Task: estimate the PBEsol on HSE06 geometries result for a Hf_In-Li_Zn pair in InGaZnO4 (IGZO) (space group P2/m) (Ga and Zn ordered in rows, charge +1, spin 1/2, on the In site with 6 O at a mean 2.19 Å, about C1 symmetry, nucleus: Zn with 4 O at 1.93 to 1.98 Å, 2.52 Å from the atom with the most spin).
Answer: zinc-67 nuclear quadrupole coupling constant (NQCC) -6.10 MHz and spin-up minus spin-down electron count in the atom's Voronoi cell 0.025 electrons

Q: What does r²SCAN+rVV10 give for the reaction B-O-H* + Ti(OMe)4 → B-O-Ti(OMe)3* + MeOH (next cycle's ligand exchange; following O-H* + BCl3 → O-BCl2* + HCl and then O-BCl2* + H2O → O-BCl(OH)* + HCl and then O-BCl(OH)* + H2O → O-B(OH)2* + HCl; the grafted B is bonded to one O of the surface) on α-cristobalite SiO2(101) at a hydroxyl coverage of 4.9 nm⁻² (one OH per silanol Si) (1.63 nm² cell) (remark: charges from the smooth valence density)?
A: The AIM charge of the reacting H atom in the transition structure is 0.65 e and the AIM charge of the reacting Ti atom in the transition structure is 2.28 e.

Q: What does RPBE//rev-vdW-DF2 give for the reaction cyclo[C(CH)CHCHCHCH]* → CHCHCHCHCCH* on Ir(100)?
A: The E_TS − E_IS, with the adsorbed reactant as initial state is 0.81 eV.

Q: What does DD-RSH-CAM give for Re on Zr's site in HfZrO4 (space group Cmmm) (remark: spin-orbit coupling matters here, and is left out; less sure for a partly filled d or f shell; a charge may not be stable; the carriers may be the host's own)?
A: The charge-state transition level (2-/3-) referenced to the VBM is 6.33 eV and the charge-state transition level (2-/3-) under the CBM is 0.19 eV.

Q: What does HSE06 give for Ge on Se's site in Zn4SeS3 (space group P-43m) (an ordered alloy) (remark: this charge state isn't settled)?
A: The minimum Ge–Zn interatomic distance in charge state -1 is 2.37 Å, the Ge off-site displacement, q = -1 is 0.01 Å, the minimum Ge–Zn interatomic distance in charge state -2 is 2.31 Å and the Ge off-site displacement, q = -2 is 0.01 Å.

Q: What does HSE06 at r²SCAN's lattice give for Al on Y's site next to N on O's site in cubic Y2O3 (space group Ia-3) (charge +3, C1 symmetry, local vibrational mode: the 2nd highest of 6) (remark: its lab check passed, but had no case like this)?
A: The harmonic frequency ω is 759 cm^-1.

Q: What does r²SCAN+rVV10 give for the etch step SOCl2(g) → Cl (on 2 Zr) + SOCl (on 1 O and 2 Zr), with the surface's Zr-O parted (SOCl2 breaking its S-Cl bond) on bare m-ZrO2(001) surface (1.07 nm² cell) (remark: not checked against measurements; no saddle was found; the barrier from the intact adsorbed state is unknown; the surface is metastable, as it has a lower form)?
A: The forward activation energy, relative to the initial state (IS) is 0.00 eV.

Task: estimate the HSE06 ΔSCF result for a Si atom (bonded to 1 H at 1.45 Å and 3 O at 1.63 to 1.64 Å; bonded to the added H; 0.6 Å into the amorphous SiO2 from the interface) at interstitial H (charge -1; 1.5 Å into the amorphous SiO2 from the interface) in a stack of all-amorphous HfO2-on-SiO2 stack (remark: atoms' shifts narrowly missed their lab check; one small model of the interface; the frozen core made Si's shifts 12% too large in test molecules).
Answer: Si 2p CLS vs. the same atom with the defect absent -1.28 eV

Task: estimate the r2SCAN result for a Si dangling bond (backed by three O) with added Br near the interface of SiO2 on Si0.75Ge0.25(001) strained to Si (3.6 Å into the amorphous SiO2 from interface 2) (remark: one site in one model; shallow levels aren't counted; a lower structure may be missing).
Answer: q (E_VBM ≤ E_F ≤ E_CBM, Si0.75Ge0.25) 0.00 e

Q: What does TASK give for interstitial hydrogen near the interface of SiO2 with Si0.5Ge0.5(001) pseudomorphically strained to Si (4.0 Å into the Si0.5Ge0.5 from interface 2, bonded to 2 Si at charge +1, bonded to 1 Si at charge -1) (remark: one site in one model; a metastable level in HSE06; the same calculation in HSE06 missed its lab check)?
A: The E_t − E_v (0/-1), Si0.5Ge0.5 is 0.10 eV.

Q: What does DD-PBE0 on HSE06 geometries give for an Al_Si-F_O pair in sinoite (disilicon dinitride oxide) (charge -1, spin 1/2, about C1 symmetry, nucleus: Al with 3 N at 1.83 to 1.87 Å and 1 F at 1.84 Å, part of the defect, 2.86 Å from the atom with the most spin) (remark: this charge is never the stable one; the isotropic part lacks core polarization)?
A: The ²⁷Al isotropic hyperfine coupling constant is 56.0 MHz and the ²⁷Al dipolar hyperfine coupling b (A_∥ = a_iso + 2b) is 7.95 MHz.

Q: What does r²SCAN+rVV10 give for the reaction Si-Si + NH3 → Si-NH2 + H-Si of one molecule with one Si-Si bond in amorphous SiOₓ with x = 1.75 (modelled as Si40O70) (at one 2.3 Å bond picked for a low product, with the attacked Si bonded to 3 O and 1 Si, and the leaving Si to 3 O and 1 Si at angles of 110°, 110° and 111° to the bond) (remark: this method missed its lab check on reaction energies; the glass is a bond-switching model)?
A: The reaction energy ΔE referenced to the isolated molecule and the bare glass, negative if favorable is -0.93 eV.

Task: estimate the ωB97X-D3(BJ) result for HfCl3F + HCl → HfCl4 + HF (gas-phase protonolysis).
Answer: Hf-Cl bond length in the first product (bond formed by the reaction) 2.31 Å, MBO(Hf–Cl) for the new bond in the first product 1.17, charge on Hf in the first product from Hirshfeld population analysis 0.66 e, H-F distance (new bond, second product) 0.93 Å and MBO of the newly formed H–F bond in product 2 0.97

Q: What does PBEsol on HSE06 geometries give for a S_N-Si_Al pair in w-aluminum nitride (charge +1, spin 1/2, about Cs symmetry, nucleus: Si with 3 N at 1.77 to 1.78 Å and 1 S at 2.30 Å, part of the defect and with the most spin) (remark: the isotropic part lacks core polarization)?
A: The ²⁹Si Fermi contact term is -271 MHz and the A_dip(²⁹Si) (A∥ = A_iso + 2A_dip) is -40.6 MHz.

Task: estimate the DD-PBE0 on HSE06 geometries result for Cu on Si's site in 3C-SiC (space group F-43m) (3C polytype, charge -2, spin 1/2, about C1 symmetry, nucleus: Si with 4 C at 1.83 to 1.91 Å, 3.05 Å from the atom with the most spin) (remark: the isotropic part lacks core polarization).
Answer: ²⁹Si Fermi contact term 6.98 MHz and A_dip(²⁹Si) (A∥ = A_iso + 2A_dip) -0.58 MHz

Q: What does HSE06 on r²SCAN+rVV10 geometries give for zinc blende ZnS with Mg on 4.17% of the cation sites (stress-free, one quasi-random Zn46Mg2S48 cell) (remark: not checked against measurements)?
A: The ΔE_VBM with respect to the wurtzite phase (aligned at anion sites) is -0.02 eV and the CBM relative to wurtzite CBM (aligned at the anions) is -0.08 eV.

Q: What does HSE06 ΔSCF on r²SCAN geometries give for a F_O-V_O pair in wurtzite beryllia (space group P63mc) (charge -1, atom: F with 3 Be at 1.62 to 1.75 Å, part of the defect) (remark: such values missed their lab check, which had only other elements)?
A: The F 1s binding energy minus that of fluorine substituting for oxygen in charge state +1 is -2.05 eV.

Q: What does PBEsol on HSE06 geometries give for a N_O-V_Mg pair in rock-salt magnesia (charge -1, spin 1, about C2v symmetry, nucleus: Mg with 5 O at 2.01 to 2.09 Å and 1 N at 2.24 Å, 2.24 Å from the atom with the most spin)?
A: The ²⁵Mg quadrupolar coupling constant C_Q is 2.89 MHz and the spin-up minus spin-down electron count in the atom's Voronoi cell is 0.031 electrons.

Q: What does PBEsol give for the band of the C-C stretch of CH bonded to two C (mixed with the bend of CH bonded to two C; the 2nd highest in wavenumber of 3 such; one mode per cell) at the reacting site after the step N-H* + SiPh(OMe)3 → N-SiPh(OMe)2* + MeOH on β-Si3N4(0001) with 6.0 NH2/nm² and 6.0 NH/nm² (1.5 nm² cell) (remark: such values missed their lab check in r2SCAN+rVV10; the product may have lower forms)?
A: The harmonic frequency ω is 1284 cm^-1.

Task: estimate the TASK on r²SCAN geometries result for hexagonal InN (P63mc) in which Ge substitutes for 1.39% of the In (dopant concentration 4.5×10²⁰ cm⁻³) (periodic array of neutral dopants, at the undoped r2SCAN lattice, no spin-orbit coupling) (remark: not checked against measurements).
Answer: cell volume times rms matrix element of the dopant potential between conduction states separated by 0.37 Å⁻¹ and lying 0.90 eV from the band edge 40 eV Å³

Task: estimate the r2SCAN result for wurtzite GaN with 8.33% In on the cation sublattice ((0001) film at 0% biaxial strain, one quasi-random Ga44In4N48 cell, uniform polarization reversal through the layered hexagonal structure) (remark: the same calculation in r2SCAN+rVV10 missed its lab check; real films switch at far lower fields).
Answer: intrinsic switching field from the maximum slope of the energy path, forward 44.8 MV/cm and intrinsic switching field from the maximum slope of the energy path, backward 44.8 MV/cm

Task: estimate the HISS result for a near-interface interstitial O atom in the Al2O3-on-GaN(0001) stack (3.8 Å into the amorphous Al2O3 from interface 1, the Ga face, (0001), of GaN against Al2O3, bonded to 2 Al + 1 O at charge 0, bonded to 3 Al at charge -2) (remark: one site in one model; a metastable level in HSE06; the same calculation in HSE06 missed its lab check).
Answer: E_t − E_v (0/-1), GaN 1.76 eV and E_t − E_v (-1/-2), GaN 1.09 eV

Task: estimate the result of a collision-limit estimate on ωB97M-V//PBE0-D3(BJ) for the gas-phase reaction Ta(SiH3)F4 → Ta(SiH3)F3 + F (remark: not checked against measurements).
Answer: upper bound on log10(k∞/s⁻¹) at 200 °C -45.5, upper bound on log10(k∞/s⁻¹) at 300 °C -34.5 and upper bound on log10(k∞/s⁻¹) at 400 °C -26.8

Q: What does r²SCAN+rVV10 give for an adsorbed 2-atom Nb cluster on hydroxylated monoclinic-phase HfO2(-111) carrying 2.3 terminal and 2.3 bridging OH per nm² (lowest flat-lying form)?
A: The minimum Nb–Nb distance within the cluster is 2.24 Å, the closest contact with a surface O atom is 2.17 Å, the Q_Bader of the cluster is 0.61 e, the net spin magnetization of the cluster by Hirshfeld partitioning is 0.1 Bohr magnetons and the cluster/support interaction energy with the isolated cluster kept at its adsorbed geometry (positive for attraction) is 4.23 eV.

Task: estimate the r²SCAN+rVV10 result for a surface Ga atom (bonded to 3 N, and to O of the adsorbate; level with the adsorbate-free surface's top heavy atom) beside intact adsorbed AlMe2(OiPr) on bare GaN(10-10) (coverage 1.01 per nm²) (remark: at best metastable, as a reacted form is lower).
Answer: min. Ga-N bond distance 1.86 Å, distance from Ga to its farthest bonded N neighbor 1.96 Å and d(Ga–O_ads) 1.93 Å

Task: estimate the r²SCAN+rVV10 on rev-vdW-DF2 geometries result for an ordered monolayer of the alkene C20H40 (C-H* + R-CH=CH2 → C-CH2CH2R*, R = octadecyl) on diamond(111):H at full coverage (one H per topmost C atom) (remark: not checked against measurements; a small difference, which magnifies errors).
Answer: differential reaction energy per molecule from 3.65 to 4.56 molecules/nm² (negative = favorable) -2.8 eV and differential reaction energy per molecule from 4.56 to 5.21 molecules/nm² (negative = favorable) -1.6 eV

Task: estimate the r²SCAN+rVV10 result for a wurtzite Zn0.67Mg0.33O(0001) film sandwiched between C-terminated TiC(111) electrodes under short-circuit conditions (8 cation planes thick, ordered alloy with zigzag chains of the rarer cation, rock-salt TiC strained to fit the film, single domain, at the interface that the polarization points toward) (remark: not checked against measurements; the electrode is strained by up to 6.1%; an electrode reconstructed; an interface reacted; the film reconstructed here).
Answer: areal density of Mg(film)–C(electrode) contacts 7.3 per nm², shortest Mg(film)–C(electrode) distance 2.23 Å, average Mg(film)–C(electrode) contact distance 2.32 Å, areal density of Mg(film)–Ti(electrode) contacts 11.0 per nm², shortest Mg(film)–Ti(electrode) distance 3.01 Å and average Mg(film)–Ti(electrode) contact distance 3.08 Å

Q: What does LDA give for polar orthorhombic ZrO2 (space group 29) with cation-site Pr at 6.25% and compensating O vacancies on 1.56% of the O sublattice (stress-free, one quasi-random Zr30Pr2O63 cell, uniform polarization reversal with oxygen crossing the cation planes, through Pbcm) (remark: not checked against measurements)?
A: The polarization switching barrier is 125.0 meV per formula unit, the energy of the polarization-reversed state with respect to the starting state, for a fixed dopant arrangement is 3.8 meV per formula unit and the spontaneous polarization P_s (half the switched charge along c) is 65.8 μC/cm².

Task: estimate the rev-vdW-DF2 result for the band of the wag of CH2 bonded to C and three Ru (mixed with the twist of CH2 bonded to C and three Ru; antisymmetric deformation of CH3 bonded to C; one mode per cell) at the reacting site before the step Et* + H* → C2H6 (earlier: C2H6 dissociates at a bond to H) on pristine Ru(0001) slab (1.0 nm² cell) (remark: not checked against measurements).
Answer: infrared intensity per cell for polarization perpendicular to the surface 1.5 km/mol

Q: What does RPBE//rev-vdW-DF2 give for dissociation of adsorbed CH2NH into CHNH* and H* on Al-terminated NiAl(100)?
A: The E_TS − E_IS, with the adsorbed reactant as initial state is 0.77 eV and the transition-state energy referenced to the vapour-phase reactant is -1.37 eV.

Q: What does r2SCAN give for an In atom (bonded to 6 O at 2.04 to 2.39 Å) in amorphous 3:2:1 indium-gallium-zinc oxide (defect-free, quenched sample 5) (remark: such values missed their lab check, which had only other elements; a learned potential made the glass)?
A: The ¹¹⁵In NQCC (C_Q) is -272 MHz and the EFG asymmetry parameter η is 0.56.

Q: What does HISS give for the V_Ge defect in α-quartz germanium oxide (space group P3121) (net spin 0 μB at charge 0 and 1 μB at charge -1, in a metastable form at charge -1) (remark: one charge is never the lowest (negative U); such values missed their lab check)?
A: The vertical optical transition energy for electron ionization at q = -1 is 2.97 eV and the vertical emission energy for radiative hole capture at charge state -1 is 3.94 eV.